optB88-vdW//rev-vdW-DF2 gives the reaction C2H2* + O* → CHC* + OH* on Rh(100) (remark: the same calculation in rev-vdW-DF2 missed its lab check) an activation energy E_a (reference: reactants adsorbed separately) of 1.31 eV.
r²SCAN+rVV10//rev-vdW-DF2 gives the reaction HCOOH* + Br* → HCOO* + HBr* on Mo(321) precovered with 6.3 Br per nm² (1.11 nm² cell) (remark: the same calculation in rev-vdW-DF2 missed its lab check on clean surfaces' barriers; the layer rearranges into a higher form than its reference, and a lower one may exist) an activation energy E_a (reference: reactants adsorbed separately) of 1.29 eV and a reverse reaction barrier with respect to separately adsorbed products of 0.04 eV.